Calculated properties

GGA-PBEsol run on Sr3CdO4 (Pm-3m) (remark: doubtful: the cell and its end members may not have kept one structure) finished: alloy formation enthalpy from the Fm-3m parent compounds CdO and SrO = 24.48 meV per atom